DFT results

A Zn atom (bonded to 4 O at 1.96 to 2.04 Å) in amorphous InZnO_x (In/Zn = 1/3) (quenched structure 3, no defects) was studied in HSE06 on r2SCAN geometries (remark: such values missed their lab check; a learned potential made the glass), where its ⁶⁷Zn NMR quadrupolar coupling parameter C_Q equals 16.9 MHz.
A Zn atom (neighbours O at 1.94, 1.97, 2.15 and 2.43 Å; H at 1.66 Å; nearest metal Zn at 2.97 Å; 1.66 Å from the defect) at an O vacancy holding one H (charge -1; as H on metal; the missing O was bonded to 1 In, 1 Ga and 1 Zn; nearest metals In at 2.0 Å, Zn at 2.1 Å, Ga at 2.6 Å, Ga at 3.2 Å and Zn at 3.5 Å) in amorphous In-Ga-Zn oxide (In:Ga:Zn = 1:2:1) was studied in HSE06 on r2SCAN geometries (remark: such values missed their lab check; a learned potential made the glass; metals trap two of the electrons, and in HSE06 such forms are almost never as stable as charge +1; includes a lasting rearrangement of the glass), where its ⁶⁷Zn NMR quadrupolar coupling parameter C_Q equals 17.7 MHz and its asymmetry parameter η of the electric field gradient tensor equals 0.76.